Calculated properties

gas-phase dissociation GaMeBr2 → GaMeBr + Br by CCSD(T)//ωB97X-D3(BJ) (remark: not checked against measurements) -> bond dissociation energy D_0 3.79 eV
gas-phase dissociative ionization e⁻ + MoCl2(OEt) → MoCl2 + OEt⁺ (rearranged) + 2 e⁻ by PBE0-D3(BJ)//ωB97X-D3(BJ) (remark: not checked against measurements) -> minimum energy thermochemically required for the reaction at 0 K 10.14 eV
SiCl2(a) → SiCl(a) + Cl(a) on CoSi(100)-Co/Si by harmonic transition-state theory on RPBE//rev-vdW-DF2 (remark: the saddle has no imaginary mode on a rigid slab) -> 200 °C forward rate constant, log10(k/s⁻¹) 10.5, 300 °C forward rate constant, log10(k/s⁻¹) 10.8, 400 °C forward rate constant, log10(k/s⁻¹) 11.1, lg(k_rev/s⁻¹) at 300 °C, site-normalised, unit coverages 10.6, log10 of the reactive uptake coefficient per gas-surface collision at T = 300 °C 0.0
clean ruthenium (0001) surface, reaction HfCp(NMe2)3 → C11H22HfN3* + H* (by C-H scission; HfCp(NMe2)3 = (cyclopentadienyl)tris(dimethylamido)hafnium) at a full inhibitor layer of diethyl sulfide (bound by Et2S → C2H5S* + C2H5*; 2.5 per nm²), 1.57 nm² cell, gas at 10 Pa by transition-state theory on optB88-vdW//r²SCAN+rVV10 (remark: not checked against measurements; an unconfirmed saddle; the inhibitors move aside, over an unknown barrier; with estimated vibrations) -> Arrhenius activation energy of the reaction from the adsorbed state at 250 °C 1.03 eV, log10 of the rate constant from the adsorbed state in s⁻¹ at 250 °C -1.6, base-10 logarithm of the reverse rate coefficient in s⁻¹ at 250 °C 11.0, log10 γ (γ = reaction probability per collision) at 250 °C -11.2
aqueous cleavage of the Si-O bond of Si(OSiH3)2(CH3)-OSiH3 (a cluster model of a low-k organosilicate) by water (helped by NH4⁺), 3 further explicit waters, etchant at 1 mol/L, associative path by ωB97M-V/SMD//B3LYP-D4 (remark: this method missed its lab check; in ωB97M-V/SMD it lies below a neighboring minimum, so is no barrier from that side) -> G_rel of transition state 2 (H transfer and Si–O bond rupture, 25 °C, zero at the isolated reactants) 104.6 kJ/mol
cubic SrTiO3, point defect W_Sr by r²SCAN (remark: the spin is unsure) -> no. of unpaired electrons for defect charge +4 0.0, no. of unpaired electrons for defect charge +3 1, no. of unpaired electrons for defect charge +2 2, W local moment for q = +2 (PAW sphere) 1.61 Bohr magnetons
NH3 adsorbate on a clean NiO(100) substrate, coverage 0.73 per nm², intact by r²SCAN+rVV10 (remark: not checked against measurements; no Hubbard U) -> ΔE_ads (negative means binding) -1.04 eV
HfO2 (amorphous, 6.7 surface OH per nm²), surface Hf atom (bonded to 6 O, and to N of the adsorbate; 3.0 Å below the adsorbate-free surface's top heavy atom) beside reacted Zr(NMe2)4 (turned into C8H25N4Zr (with H from the slab, on Hf and O)), coverage 0.84 per nm² by r²SCAN on r²SCAN+rVV10 geometries (remark: one small patch, and a learned potential made the glass; other products may be lower) -> net Bader charge of the hafnium atom in the ground state 2.65 e, net Bader charge of the core-ionized hafnium atom, core-hole charge included 2.78 e
AuAl2 [Fm-3m], fluorite-type structure, in tension along [100], other stresses relaxed by r²SCAN (remark: past the first instability in r2SCAN) -> energy relative to the unstrained structure at 17.5% tensile strain 115.4 meV per atom, energy relative to the unstrained structure at 20% tensile strain 149.1 meV per atom, energy relative to the unstrained structure at 22.5% tensile strain 187.1 meV per atom, energy relative to the unstrained structure at 25% tensile strain 228.1 meV per atom, energy relative to the unstrained structure at 27.5% tensile strain 272.0 meV per atom, energy relative to the unstrained structure at 30% tensile strain 318.4 meV per atom
diamond (C), point defect Mo_C, net spin 2 μB at charge 0 and 1 μB at charge -1 by r²SCAN (remark: this method missed its lab check) -> trap level Et − Ev (-1/0) 3.54 eV, trap depth Ec − Et (-1/0) 0.82 eV
a-HfO2/a-SiO2 stack, Hf atom (bonded to 6 O at 2.06 to 2.29 Å; 0.0 Å from the defect's centre; 2.0 Å into the amorphous HfO2 from the interface) at a regular Hf atom (as a self-trapping site) (charge -1; spin moment 1 μB; 2.0 Å into the amorphous HfO2 from the interface) in a stack by HSE (remark: one small model of the interface; includes a wider rearrangement of the stack) -> Hf IAO charge (ground state) 1.38 e
loss of Cl⁻ from WClBr4 on gas-phase electron attachment to leave neutral WBr4 by ωB97M-V//ωB97X-D3(BJ) (remark: not checked against measurements) -> minimum energy thermochemically required for the reaction at 0 K -1.04 eV
alpha-quartz SiO2 [P3221], Hf on Si's site next to interstitial H, charge -1, C1 symmetry, atom: the defect's H, with 1 Si, 1 Hf and 1 O as neighbours by r²SCAN -> ωE (stiffest axis, all other atoms clamped) 1640 1/cm, Einstein wavenumber along the intermediate principal axis (all other atoms fixed) 1339 1/cm, lowest principal Einstein frequency of the atom with the rest of the lattice held fixed 980 1/cm
gas-phase DEA pathway of W(OH)3 with W(OH)2⁻ as the ionic fragment and OH as the neutral fragment by CCSD(T)//ωB97X-D3(BJ) (remark: not checked against measurements; a ground state's spin is unsure) -> minimum energy thermochemically required for the reaction at 0 K 3.68 eV
intermediate of the gas-phase insertion Co(tmeda)Cl2 + SiH2 → Co(SiH2Cl)(tmeda)Cl, quartet, with both the old and the new bonds, off the path; tmeda: tetramethylethylenediamine by PBE0-D3(BJ)//ωB97X-D3(BJ) (remark: not checked against measurements) -> enthalpy relative to the separated reactants at 298 K -114.1 kJ/mol
an As vacancy near the interface of Al2O3 on cation-terminated In0.5Ga0.5As(001), 7.9 Å into the In0.5Ga0.5As from interface 2, the lower cation-terminated (001) face of In0.5Ga0.5As against Al2O3, at a site bonded to 2 Ga + 2 In by HSE (remark: one site in one model) -> total spin magnetization in charge state -1 0.00 Bohr magnetons, shortest Ga-In distance across the vacancy in charge state -1 2.80 Å
HfZrO4 [Pc], point defect Ti_Hf, polar orthorhombic phase, Hf and Zr in alternate (001) planes, charge +2, spin 1, about C1 symmetry, nucleus: Zr with 7 O at 2.10 to 2.23 Å, 2.19 Å from the atom with the most spin by DD-PBE0 on HSE06 geometries (remark: a lower, rearranged state exists) -> Voronoi spin population of the atom -0.012 electrons
cleavage of the Si–Si bond in the Si cluster model SiH2(SiH3)-SiH3 by aqueous H2F3⁻, 3 further explicit waters, etchant at 1 mol/L, associative path by ωB97M-V/SMD//B3LYP-D4 (remark: this method missed its lab check; the change with temperature is unreliable) -> Gibbs free energy of activation ΔG‡ at 80 °C for the greatest climb from the reactants or any previously reached minimum 109.7 kJ/mol, log10(k_Eyring/s⁻¹) per bond at 80 °C with 1 mol/L etchant -3.4
the gas-phase dissociative electron attachment e⁻ + [ZnF2]2 → ZnF2⁻ + ZnF2 by PBE0-D3(BJ)//ωB97X-D3(BJ) (remark: not checked against measurements) -> minimum energy thermochemically required for the reaction at 0 K 0.29 eV
amorphous WO3 with 4.1 OH per nm² (a model of tungsten's native oxide), reaction Ru(tmm)(CO)3 → Ru(tmm)(CO)2* + CO (Ru(tmm)(CO)3 = tricarbonyl(trimethylenemethane)ruthenium) at a full inhibitor layer of trimethoxy(propyl)silane (bound by Si(nPr)(OMe)3 + H* → SiC5H13O2* + CH4O; 2.0 per nm²), less one molecule per cell,, 1.46 nm² cell, gas at 10 Pa by transition-state theory on rev-vdW-DF2//r²SCAN+rVV10 (remark: not checked against measurements; a structure isn't fully relaxed; from a constrained structure, not a true saddle; one patch of a glass that a learned potential made; with estimated vibrations) -> log10 of the net rate per site in s⁻¹ at 150 °C, for this reaction in the absence of competing ones -18.9, log10 of the net rate per site in s⁻¹ at 250 °C, for this reaction in the absence of competing ones -15.4, log10 of the net rate per site in s⁻¹ at 350 °C, for this reaction in the absence of competing ones -13.0
barium-doped o-HfO2 (Pbcn), dopant content 9.38% of cation sites, compensating oxygen-vacancy content 4.69% of oxygen sites, stress-free, one quasi-random Hf29Ba3O61 cell by HSE06 on r²SCAN+rVV10 geometries (remark: not checked against measurements; a more distorted form of the stress-free polar phase is lower) -> highest occupied state relative to that of the ferroelectric Pca2_1 phase (anion alignment) -0.12 eV, conduction band minimum relative to that of the polar Pca21 phase (aligned at the anions) 0.27 eV
NH2/NH-terminated β-Si3N4(0001) (6.0 NH2 nm⁻², 6.0 NH nm⁻²), gain peak (mostly the rock of CH3 bonded to N; the higher in wavenumber of 2 such) in the infrared difference spectrum (after less before, reacting groups only, field normal to the surface, 20 cm-1 line width) of the step N-H* + SiMe2(NMe2)2 → N-SiMe(NMe2)2* + CH4, 1.5 nm² cell by r²SCAN+rVV10 (remark: not checked against measurements; the product may have lower forms) -> per-cell gain in infrared absorption intensity, given as that of one equally tall line 18 km/mol
amorphous In2O3, O atom (neighbours In at 2.08 Å (which has 5 O), In at 2.18 Å (6 O), In at 2.20 Å (5 O)), defect-free, quenched sample 1, 1 eV broadening, energy scale calibrated to ZnO's measured peak by r²SCAN with half a core hole (remark: not checked against measurements; a learned potential made the glass) -> O K-edge absorption cross section at the 1st of 3 peaks 1.17 Mb, O K-edge XAS peak cross-section (peak 2 of 3) 0.76 Mb, absolute height of the 3rd of 3 oxygen K-edge absorption peaks 0.45 Mb
tetragonal (P42/nmc) Hf0.5Zr0.5O2 with Y on 12.5% of the cation sites and compensating vacancies on 3.12% of the O sites, clamped to the polar phase's (001) plane at -2% biaxial strain, in its own lowest orientation, one quasi-random Hf14Zr14Y4O62 cell by r²SCAN+rVV10 -> Q_Bader(Y), mean 2.26 e, Q_Bader(Hf), mean 2.73 e, Q_Bader(Zr), mean 2.69 e, Q_Bader(O), mean -1.37 e